First-principles data

- amorphous Al2O3 bearing 7.2 OH groups per square nanometer, surface Al atom (bonded to 5 O, and to O of the adsorbate; 1.9 Å below the adsorbate-free surface's top heavy atom) beside intact adsorbed HCOOH, areal coverage of 0.90 per square nanometer: r2SCAN+rVV10 (remark: one small patch, and a learned potential made the glass; the surface is metastable, as it has a lower form; at best metastable, as a reacted form is lower) smallest bond length d(Al–O) 1.82 angstrom, length of the longest aluminum–oxygen bond 2.10 angstrom, Al–O bond length to the adsorbate 1.97 angstrom
- (101)-oriented α-cristobalite SiO2 with a single-silanol surface concentration of 4.9 × 10¹⁴ cm⁻², Al atom (bonded to 3 O, and to O of the surface) of intact adsorbed Al(OMe)3, areal coverage of 0.61 per square nanometer: r2SCAN+rVV10 smallest bond length d(Al–O) 1.69 angstrom, length of the longest aluminum–oxygen bond 1.73 angstrom, d(Al–O_surf) 1.93 angstrom, z − z(top heavy atom of the adsorbate-free surface) 1.6 angstrom